Computed values

HSE06 + Boltzmann transport with a constant relaxation time run on D023 Pd₃Tl, at the r2SCAN equilibrium geometry (remark: the same calculation in r2SCAN missed its lab check on Hall coefficients for a constant mean free path) finished: initial slope dρ_H/dB of the ordinary Hall resistivity for B ∥ a at 295 K (negative if electron-like) = 9.27 ×10⁻¹⁰ m³/C, RH (ordinary, B → 0, B ∥ c, T = 295 K, negative if electron-like) = 0.356 ×10⁻¹⁰ m³/C, 295 K ordinary Hall coeff. (low field, avg. over directions, − for electrons, + for holes) = 6.30 ×10⁻¹⁰ m³/C
r2SCAN + Boltzmann transport with a constant relaxation time run on La₃B₂N₄ (No. 71), r2SCAN-relaxed structure, a < b < c (remark: this method missed its lab check on Hall coefficients for a constant mean free path; a component's sign depends on the scattering that is assumed; so anisotropic that a polycrystal's value can lie far from the mean) finished: initial slope dρ_H/dB of the ordinary Hall resistivity for B ∥ a at 295 K (negative if electron-like) = -16.7 ×10⁻¹⁰ m³/C, low-field ordinary Hall constant at 295 K for a field applied along the b direction (positive if hole-like) = 7.50 ×10⁻¹⁰ m³/C, RH (ordinary, B → 0, B ∥ c, T = 295 K, negative if electron-like) = -2.23 ×10⁻¹⁰ m³/C, 295 K ordinary Hall coeff. (low field, avg. over directions, − for electrons, + for holes) = -3.80 ×10⁻¹⁰ m³/C
HSE06 + Boltzmann transport with a constant mean free path run on ZrMoSi (No. 62), at the r2SCAN equilibrium geometry, lattice constants ordered b < a < c (remark: the same calculation in r2SCAN missed its lab check; a component's sign depends on the scattering that is assumed) finished: initial slope dρ_H/dB of the ordinary Hall resistivity for B ∥ a at 295 K (negative if electron-like) = 3.19 ×10⁻¹⁰ m³/C, low-field ordinary Hall constant at 295 K for a field applied along the b direction (positive if hole-like) = -2.76 ×10⁻¹⁰ m³/C, RH (ordinary, B → 0, B ∥ c, T = 295 K, negative if electron-like) = 5.18 ×10⁻¹⁰ m³/C, 295 K ordinary Hall coeff. (low field, avg. over directions, − for electrons, + for holes) = 1.87 ×10⁻¹⁰ m³/C
r2SCAN with spin–orbit coupling + Boltzmann transport with a constant mean free path run on ZrRhSn (No. 189), at the r2SCAN equilibrium geometry (remark: the same calculation in r2SCAN missed its lab check; so anisotropic that a polycrystal's value can lie far from the mean) finished: initial slope dρ_H/dB of the ordinary Hall resistivity for B ∥ a at 295 K (negative if electron-like) = 15.7 ×10⁻¹⁰ m³/C, RH (ordinary, B → 0, B ∥ c, T = 295 K, negative if electron-like) = 38.6 ×10⁻¹⁰ m³/C, 295 K ordinary Hall coeff. (low field, avg. over directions, − for electrons, + for holes) = 23.3 ×10⁻¹⁰ m³/C
PBEsol + Boltzmann transport with a constant relaxation time run on NiSb3 (Im-3), r2SCAN structure (remark: the same calculation in r2SCAN missed its lab check on Hall coefficients for a constant mean free path) finished: ordinary low-field Hall coefficient RH at 295 K (negative for electrons) = -3.04 ×10⁻¹⁰ m³/C
HSE06 + Boltzmann transport with a constant relaxation time run on HfBi₂ (No. 58), r²SCAN geometry, c < a < b setting (remark: the same calculation in r2SCAN missed its lab check on Hall coefficients for a constant mean free path; without dispersion, so weakly bound layers or chains may lie too far apart; the mean Hall coefficient's sign depends on the scattering that is assumed; so anisotropic that a polycrystal's value can lie far from the mean) finished: initial slope dρ_H/dB of the ordinary Hall resistivity for B ∥ a at 295 K (negative if electron-like) = 11.3 ×10⁻¹⁰ m³/C, low-field ordinary Hall constant at 295 K for a field applied along the b direction (positive if hole-like) = 0.873 ×10⁻¹⁰ m³/C, RH (ordinary, B → 0, B ∥ c, T = 295 K, negative if electron-like) = -6.33 ×10⁻¹⁰ m³/C, 295 K ordinary Hall coeff. (low field, avg. over directions, − for electrons, + for holes) = 1.95 ×10⁻¹⁰ m³/C
PBEsol + Boltzmann transport with a constant relaxation time run on La₂C₂Cl (No. 15), r²SCAN geometry, b < c < a setting (remark: the same calculation in r2SCAN missed its lab check on Hall coefficients for a constant mean free path; the mean Hall coefficient's sign depends on the scattering that is assumed; so anisotropic that a polycrystal's value can lie far from the mean; numerically unsure, as it hardly conducts in one direction) finished: 295 K ordinary Hall coeff. (low field, avg. over directions, − for electrons, + for holes) = -6.49 ×10⁻¹⁰ m³/C
r2SCAN + Boltzmann transport with a constant mean free path run on ScFeB4 (Pbam), r2SCAN structure, axes c < a < b (remark: this method missed its lab check; a component's sign depends on the scattering that is assumed) finished: initial slope dρ_H/dB of the ordinary Hall resistivity for B ∥ a at 295 K (negative if electron-like) = -3.21 ×10⁻¹⁰ m³/C, low-field ordinary Hall constant at 295 K for a field applied along the b direction (positive if hole-like) = -0.519 ×10⁻¹⁰ m³/C, RH (ordinary, B → 0, B ∥ c, T = 295 K, negative if electron-like) = -5.77 ×10⁻¹⁰ m³/C, 295 K ordinary Hall coeff. (low field, avg. over directions, − for electrons, + for holes) = -3.17 ×10⁻¹⁰ m³/C
RPBE + Boltzmann transport with electron-phonon scattering run on fluorite-type YH₂ (remark: the same calculation in r2SCAN missed its lab check on Hall coefficients for a constant mean free path) finished: ordinary low-field Hall coefficient RH at 295 K (negative for electrons) = 0.129 ×10⁻¹⁰ m³/C, 295 K carrier Hall mobility (phonon scattering only) = 0.85 cm²/Vs
r2SCAN with spin–orbit coupling + Boltzmann transport with a constant mean free path run on SrCu₂Ge₂ (No. 139), at the r2SCAN equilibrium geometry (remark: the same calculation in r2SCAN missed its lab check) finished: initial slope dρ_H/dB of the ordinary Hall resistivity for B ∥ a at 295 K (negative if electron-like) = 1.21 ×10⁻¹⁰ m³/C, RH (ordinary, B → 0, B ∥ c, T = 295 K, negative if electron-like) = -0.523 ×10⁻¹⁰ m³/C, 295 K ordinary Hall coeff. (low field, avg. over directions, − for electrons, + for holes) = 0.630 ×10⁻¹⁰ m³/C
PBEsol + Boltzmann transport with a constant relaxation time run on CaNi₂As₂ (No. 139), at the r2SCAN equilibrium geometry (remark: the same calculation in r2SCAN missed its lab check on Hall coefficients for a constant mean free path) finished: initial slope dρ_H/dB of the ordinary Hall resistivity for B ∥ a at 295 K (negative if electron-like) = 1.62 ×10⁻¹⁰ m³/C, RH (ordinary, B → 0, B ∥ c, T = 295 K, negative if electron-like) = -0.429 ×10⁻¹⁰ m³/C, 295 K ordinary Hall coeff. (low field, avg. over directions, − for electrons, + for holes) = 0.937 ×10⁻¹⁰ m³/C
LAK + Boltzmann transport with a constant mean free path run on GeNb₃S₆ (No. 193), at the r2SCAN equilibrium geometry (remark: the same calculation in r2SCAN missed its lab check; so anisotropic that a polycrystal's value can lie far from the mean) finished: initial slope dρ_H/dB of the ordinary Hall resistivity for B ∥ a at 295 K (negative if electron-like) = 11.0 ×10⁻¹⁰ m³/C, RH (ordinary, B → 0, B ∥ c, T = 295 K, negative if electron-like) = 14.8 ×10⁻¹⁰ m³/C, 295 K ordinary Hall coeff. (low field, avg. over directions, − for electrons, + for holes) = 12.3 ×10⁻¹⁰ m³/C
LAK + Boltzmann transport with a constant mean free path run on BaAuSn3 (I4mm), r2SCAN structure (remark: the same calculation in r2SCAN missed its lab check; so anisotropic that a polycrystal's value can lie far from the mean) finished: initial slope dρ_H/dB of the ordinary Hall resistivity for B ∥ a at 295 K (negative if electron-like) = 14.5 ×10⁻¹⁰ m³/C, RH (ordinary, B → 0, B ∥ c, T = 295 K, negative if electron-like) = 8.89 ×10⁻¹⁰ m³/C, 295 K ordinary Hall coeff. (low field, avg. over directions, − for electrons, + for holes) = 12.7 ×10⁻¹⁰ m³/C
HSE06 + Boltzmann transport with a constant mean free path run on RbCu₄S₃ (No. 123), at the r2SCAN equilibrium geometry (remark: the same calculation in r2SCAN missed its lab check; so anisotropic that a polycrystal's value can lie far from the mean) finished: initial slope dρ_H/dB of the ordinary Hall resistivity for B ∥ a at 295 K (negative if electron-like) = 10.6 ×10⁻¹⁰ m³/C, RH (ordinary, B → 0, B ∥ c, T = 295 K, negative if electron-like) = 7.48 ×10⁻¹⁰ m³/C, 295 K ordinary Hall coeff. (low field, avg. over directions, − for electrons, + for holes) = 9.54 ×10⁻¹⁰ m³/C
r2SCAN + Boltzmann transport with a constant relaxation time run on Ru₂B₃ (No. 194), at the r2SCAN equilibrium geometry (remark: this method missed its lab check on Hall coefficients for a constant mean free path; a component's sign depends on the scattering that is assumed) finished: initial slope dρ_H/dB of the ordinary Hall resistivity for B ∥ a at 295 K (negative if electron-like) = 3.49 ×10⁻¹⁰ m³/C, RH (ordinary, B → 0, B ∥ c, T = 295 K, negative if electron-like) = 0.628 ×10⁻¹⁰ m³/C, 295 K ordinary Hall coeff. (low field, avg. over directions, − for electrons, + for holes) = 2.54 ×10⁻¹⁰ m³/C
PBEsol + Boltzmann transport with a constant relaxation time run on Y₆Pt₁₃Al₄ (No. 229), at the r2SCAN equilibrium geometry (remark: the same calculation in r2SCAN missed its lab check on Hall coefficients for a constant mean free path) finished: ordinary low-field Hall coefficient RH at 295 K (negative for electrons) = 1.61 ×10⁻¹⁰ m³/C